Calculated properties

- Tl$_{3}$TaO$_{4}$ [P6$_{3}$]: DFT-r2SCAN V/N 25.3 Å³ per atom
- Ag$_{2}$CdGeTe$_{4}$ [I$\bar{4}$2m], (105) face: DFT-r2SCAN (remark: perhaps lowered by a distortion) specific surface energy 0.30 J/m2
- SrMg$_{2}$N$_{2}$ [P$\bar{3}$m1]: Boltzmann equation in the hybrid HSE06 relative weight of the Wigner coherence term in κ$_{lat}$ at room temperature (BTE with the HSE06 hybrid functional) 1.82 %, ratio of the largest to the smallest principal lattice thermal conductivity at room temperature calculated with the HSE06 hybrid functional 1.51, lowest principal lattice thermal conductivity κ$_{lat}$ at room temperature with the HSE06 hybrid functional 8.01 W/(m K), mean relative phonon linewidth at room temperature (HSE06) 1.7 %, average κ$_{L}$ at room temperature (HSE06, BTE) 10.75 W/(m K)
- Tl$_{2}$Cu$_{2}$ZrTe$_{4}$ [C2/m], (20$\bar{1}$) face: DFT-r2SCAN specific surface energy 0.18 J/m2
- Mn$_{2}$FeAl$_{3}$ [C2/m], double counting: fixed, bands: r2scan, kelvin: 600: r²SCAN+DMFT at 600 K with a fixed double counting, paramagnetic, with an assumed rate for phonons ρ(T = 600 K) calculated within DMFT 135 micro-ohm cm, S (DMFT, 600 K) -2 μV/K
- K$_{2}$Mg$_{5}$Sn$_{3}$ [I4/mmm]: DFT-r2SCAN formation energy from the elements -0.27 eV per atom
- scandium(III) telluride [R$\bar{3}$c], temperature: 300: DFT-HSE06 component of the lattice thermal conductivity tensor along c at room temperature (DFT-HSE06, BTE) 5.24 W/(m K)
- NaSr$_{2}$LaTi$_{4}$O$_{12}$ [P$\bar{4}$2m]: DFT-HSE06 crystal density 5.14 g cm⁻³, energy above the convex hull of competing phases 15 meV atom⁻¹